DFT results

KSbO₃ (Fd-3m, #227); DFT (r2SCAN); rms displacement along one axis at 0 K (K) 0.066 Å; rms displacement along one axis at 0 K (Sb) 0.028 Å; rms displacement along one axis at 0 K (O) 0.055 Å
MnSc2HfS6 (R3), at 600 K; DFT (r2SCAN); cubic forces at classical thermal displacements percent of harmonic 27; four phonon percent of heat carrying phonons scattering 11; tunnelling percent of conductivity 27
Hf₂N₂S (P6₃/mmc, #194), at 600 K; DFT (r2SCAN); frequency below which heat is carried in 100 nm grains (50%) 99 cm-1; frequency below which heat is carried in 100 nm grains (90%) 230 cm-1
Mn3PS8 (R-3m), at 600 K; r²SCAN+rVV10; lattice thermal conductivity 14 W/(m K); isotopically pure lattice thermal conductivity 14 W/(m K); lattice thermal conductivity in 100 nm grains 9.8 W/(m K); lattice thermal diffusivity 6.6 mm²/s; isochoric heat capacity 2.18 MJ/(m³ K); heat capacity weighted anharmonic linewidth percent of frequency 0.98
Hg2GeSiAs4 (I-4); r²SCAN with spin–orbit coupling (remark: The undoped crystal's own electrons and holes change the coefficient by 10 μV/K or more up to 10¹⁹ per cm³ at 300 K, up to 10¹⁹ at 600 K and up to 10²⁰ at 900 K, and the second set's often at heavier doping and lower temperature too. Those values, of which some even have their sign reversed, hang on the gap, and on giving electrons and holes the same relaxation time. r2SCAN usually makes a gap too narrow); undoped conductivity over relaxation time (300 K) 0.52 ×10¹⁸ per Ω m s; undoped conductivity over relaxation time (600 K) 1.5 ×10¹⁸ per Ω m s; undoped conductivity over relaxation time (900 K) 2.8 ×10¹⁸ per Ω m s
InBF₄ (Pnma, #62), holes; r²SCAN with spin–orbit coupling (remark: The holes are so heavy that they may hop rather than move in bands, which the calculation assumes); Seebeck coefficient at 600 K (doping 1e+18 per cm³) 874 μV/K; Seebeck coefficient at 600 K (doping 1e+19 per cm³) 675 μV/K; Seebeck coefficient at 600 K (doping 1e+20 per cm³) 477 μV/K; Seebeck coefficient at 600 K (doping 1e+21 per cm³) 278 μV/K
CuPSe₄ (C2/c, #15); hybrid DFT (HSE06); electronic permittivity 7.87; refractive index 2.81; birefringence 1.107; reflectance below the gap 0.225; electronic polarisability 26.9 Å³ per formula unit
In6MoO12 (R-3); hybrid DFT (HSE06); electronic permittivity 4.78; refractive index 2.19; birefringence 0.071; reflectance below the gap 0.139; electronic polarisability 31.1 Å³ per formula unit
ordered Mg₀.₅Hg₀.₅Se (P3m1, #156), holes; r²SCAN with spin–orbit coupling (remark: The undoped crystal's own electrons and holes change the coefficient by 10 μV/K or more up to 10¹⁸ per cm³ at 600 K and up to 10¹⁹ at 900 K, and the second set's often at heavier doping and lower temperature too. Those values, of which some even have their sign reversed, hang on the gap, and on giving electrons and holes the same relaxation time. r2SCAN usually makes a gap too narrow. HSE06 gives these bands a gap of 1.03 eV); Seebeck coefficient at 900 K (doping 1e+18 per cm³) -27 μV/K; Seebeck coefficient at 900 K (doping 1e+19 per cm³) 458 μV/K; Seebeck coefficient at 900 K (doping 1e+20 per cm³) 291 μV/K; Seebeck coefficient at 900 K (doping 1e+21 per cm³) 125 μV/K
BaY₂Si₂O₇F₂ (P-1, #2); DFT (r2SCAN); highest polar longitudinal frequency 1080 cm-1
Y4ZnTe3 (Cmmm); PBEsol with spin–orbit coupling; plasma energy 2.5 eV; root mean square Fermi speed 0.42 ×10⁶ m/s; states of both spins at Fermi level 0.38 per eV per atom; electron phonon coupling lambda 0.22; transport electron phonon coupling 0.23; phonon energy below which half of the transport coupling lies 14 meV
KPb2(CO3)2F (P63/mmc); r²SCAN+rVV10 (remark: without LO-TO splitting); top optical phonon 1442 cm-1
Fr₃V₂Br₉ (P6₃/mmc, #194); r²SCAN+U+rVV10 (remark: without LO-TO splitting); top optical phonon 277 cm-1
HgCd₂S₃ (Cc, #9); r²SCAN+rVV10 and r²SCAN; elastic constant (C46) -7.2 GPa
Nb₂Ru₃Ge₂ (R3m, #160), holes; r²SCAN with spin–orbit coupling (remark: The undoped crystal's own electrons and holes change the coefficient by 10 μV/K or more up to 10¹⁸ per cm³ at 300 K, up to 10¹⁹ at 600 K and up to 10²⁰ at 900 K, and the second set's often at heavier doping and lower temperature too. Those values, of which some even have their sign reversed, hang on the gap, and on giving electrons and holes the same relaxation time. HSE06 gives these bands a gap of 0.69 eV); Seebeck coefficient at 900 K (doping 1e+18 per cm³) -70 μV/K; Seebeck coefficient at 900 K (doping 1e+19 per cm³) -30 μV/K; Seebeck coefficient at 900 K (doping 1e+20 per cm³) 220 μV/K; Seebeck coefficient at 900 K (doping 1e+21 per cm³) 155 μV/K
CsSb(PO₄)₂ (P-3, #147); DFT (r2SCAN); mean phonon frequency (Cs) 56 cm-1; mean phonon frequency (Sb) 243 cm-1; mean phonon frequency (P) 641 cm-1; mean phonon frequency (O) 513 cm-1